Simulation summary

r²SCAN+rVV10 predicts that a 6-atom Ni cluster on W(110), with half a layer of O in threefold hollows (2×1) (lowest flat-lying form) (remark: the flat form isn't level) has a shortest Ni-Ni distance within the cluster of 2.20 Å, a shortest distance to a surface O atom of 1.87 Å, a net Bader charge on the cluster of 0.06 e, a net Hirshfeld spin moment on the cluster of 3.0 μB and an adhesion energy against the free cluster frozen in this shape (positive if bound) of 10.71 eV.
r2SCAN predicts that Pd_{i} diffusion in zircon (ZrSiO4) (path: the lowest for long-range travel along one line, charge 0) (remark: a rival form or path lies close; not checked against measurements) has a migration volume (positive if pressure raises the barrier) of -0.2 Å³, a slope of the migration barrier with tensile biaxial strain in the (001) plane of -3 meV/% and a slope of the migration barrier with tensile strain under uniaxial stress along [100] of -1 meV/%.
rev-vdW-DF2 on r²SCAN+rVV10 geometries gives single Ga atom on free-standing monolayer 1H-MoTe2 with one Te of the top layer substituted by O (remark: the same calculation in r2SCAN+rVV10 missed its lab check) a binding energy (at its deepest site, against the free atom, positive if bound) of 1.96 eV, an energy relative to the free atom (at the transition state for passing through) of 0.77 eV, an energy relative to an adatom on the pristine sheet (at its deepest site) of -0.72 eV and an energy relative to an adatom on the pristine sheet (at the transition state for passing through) of 2.01 eV.
r2SCAN predicts that the Sc–vacancy complex (Sc_{Al}–V_{Al}) in AlN (overall spin moment 3 μB when the defect charge is 0, 2 μB when it is -1) (remark: the spin is unsure; such energies were too low in their lab check) has a vertical emission energy if radiative (electron capture at charge 0) of 3.04 eV, a vertical photoionization energy (electron release from charge -1) of 4.13 eV, a vertical emission energy if radiative (hole capture at charge -1) of 0.78 eV and a vertical photoionization energy (hole release from charge 0) of 1.86 eV.